Simulation summary

When β-WB (space group Cmcm) is calculated with RPBE (remark: not checked against measurements), the λ_ep is 0.700, the λ_tr along the a axis is 0.740, the electron–phonon transport coupling parameter λ_tr for current along b is 0.678, the transport electron-phonon coupling constant λ_tr along c is 0.782 and the ω_ln (log-averaged phonon frequency) is 21.9 meV.

We ran DFT-r2SCAN on rock-salt titanium(IV) carbide (space group No. 225) (remark: not checked against measurements) and found that its λ_ep is 0.207, its transport electron-phonon coupling constant λ_tr is 0.223 and its ω_ln (log-averaged phonon frequency) is 49.5 meV.

When beta-nickel monoaluminide is calculated with DFT-PBEsol (remark: not checked against measurements), the λ_ep is 0.267, the transport electron-phonon coupling constant λ_tr is 0.310 and the ω_ln (log-averaged phonon frequency) is 19.7 meV.

We ran DFT-r2SCAN on β-molybdenum monoboride (remark: not checked against measurements) and found that its λ_ep is 0.579, its λ_tr along the a axis is 0.612, its electron–phonon transport coupling parameter λ_tr for current along b is 0.572, its transport electron-phonon coupling constant λ_tr along c is 0.627 and its ω_ln (log-averaged phonon frequency) is 30.1 meV.

When B2 ScPd is calculated with DFT-PBEsol (remark: not checked against measurements), the λ_ep is 0.402, the transport electron-phonon coupling constant λ_tr is 0.490 and the ω_ln (log-averaged phonon frequency) is 10.8 meV.

When CrB-type tantalum monoboride is calculated with r²SCAN+SOC (remark: not checked against measurements), the λ_ep is 0.240, the λ_tr along the a axis is 0.235, the electron–phonon transport coupling parameter λ_tr for current along b is 0.240, the transport electron-phonon coupling constant λ_tr along c is 0.237 and the ω_ln (log-averaged phonon frequency) is 29.6 meV.

We ran RPBE on SrAg2Ge2 (space group No. 139) (remark: not checked against measurements) and found that its λ_ep is 0.368, its λ_tr along the a axis is 0.358, its transport electron-phonon coupling constant λ_tr along c is 0.327 and its ω_ln (log-averaged phonon frequency) is 11.0 meV.

When Au2InGa2 (space group No. 194) is calculated with DFT-r2SCAN (remark: not checked against measurements), the λ_ep is 0.460, the λ_tr along the a axis is 0.424, the transport electron-phonon coupling constant λ_tr along c is 0.465 and the ω_ln (log-averaged phonon frequency) is 8.93 meV.

When LiPd2Sn (space group Fm-3m) is calculated with r²SCAN+SOC (remark: not checked against measurements; the phonons aren't converged; the lattice has imaginary phonons at 295 K in one or more functionals), the λ_ep is 0.458, the transport electron-phonon coupling constant λ_tr is 0.523 and the ω_ln (log-averaged phonon frequency) is 8.45 meV.

We ran RPBE on D022 Al3Ti (space group I4/mmm) (D022 structure) (remark: not checked against measurements) and found that its λ_ep is 0.170, its λ_tr along the a axis is 0.188, its transport electron-phonon coupling constant λ_tr along c is 0.168 and its ω_ln (log-averaged phonon frequency) is 28.7 meV.

We ran DFT-r2SCAN on Li (elemental lithium) (space group No. 229) (remark: not checked against measurements) and found that its λ_ep is 0.438, its transport electron-phonon coupling constant λ_tr is 0.513 and its ω_ln (log-averaged phonon frequency) is 16.0 meV. When Li (phase not stated) is measured, the electron–phonon coupling constant is 0.41 (empirical, from tunnelling, Tc and specific heat).

We ran DFT-PBEsol on Ru2B3 (space group No. 194) (remark: not checked against measurements) and found that its λ_ep is 0.127, its λ_tr along the a axis is 0.120, its transport electron-phonon coupling constant λ_tr along c is 0.163 and its ω_ln (log-averaged phonon frequency) is 35.9 meV.